Simulation summary

| compound | case | method | remark | r(Ti-H) [Å] | smallest bonded Ti–Si distance [Å] | d_max(Ti–Si) [Å] | distance from surface Ti to the bonded Si atom of the adsorbate [Å] |
|---|---|---|---|---|---|---|---|
| bare C54-TiSi2(001) | surface Ti atom (bonded to H and 8 Si, and to Si of the adsorbate; 0.1 Å below the adsorbate-free surface's top heavy atom; one of 2 alike) beside reacted Si2H6 (split into 2 × SiH3 (on Si and Ti)), coverage 0.64 per nm² | r²SCAN+rVV10 | the thin slab distorts; the surface is metastable, as it has a lower form; other products may be lower | 1.98 | 2.52 | 2.85 | 2.59 |